Within r²SCAN, Nb on Zn's site in MgZn7Se8 (F-43m) (an ordered alloy, on the 4b site with 4 Se neighbours at a mean 2.47 Å) is found to have a shortest Nb–Se separation, defect charge +3 of 2.42 Å, a Nb off-site displacement, q = +3 of 0.04 Å, a shortest Nb–Se separation, defect charge +2 of 2.50 Å, a Nb off-site displacement, q = +2 of 0.04 Å, a shortest Nb–Se separation, defect charge +1 of 2.57 Å and a Nb off-site displacement, q = +1 of 0.03 Å.
Within DD-RSH-CAM, the Nb<sub>Ge</sub> defect in cristobalite-like GeSe<sub>2</sub> (I-42d) is found to have a shortest Nb–Se separation, defect charge +1 of 2.40 Å, a Nb off-site displacement, q = +1 of 0.03 Å, a shortest Nb–Se separation, defect charge 0 of 2.43 Å, a Nb off-site displacement, q = 0 of 0.01 Å, a shortest Nb–Se separation, defect charge -2 of 2.47 Å and a Nb off-site displacement, q = -2 of 0.34 Å.